Computed values

formula; space group; system; theory; remark; result
β-Ge3N4; P63/m; Ge-site Cu, site fraction 1/18; HSE; -; energy of substitution 5.6 eV
CsRb2MgBr5; Immm; -; GGA-PBEsol; -; bulk modulus K 16 GPa
triclinic Au2Cu13 (001); P-1; 11.0 Å slab; AM05; -; WF 4.5 eV
monoclinic BeCu2SnS4; C2; -; GGA-PBEsol; doubtful: it relaxed to a cell whose proportions differ from the given one's by over 8%; "energy at which optical absorption first reaches 10 per micrometre 1.376 eV; R(589 nm) 22.97 %; refractive index at 589 nm 2.668; optical extinction coefficient at a wavelength of 589 nm 0.633; refractive index at 193 nm 2.589; optical extinction coefficient at a wavelength of 193 nm 1.692"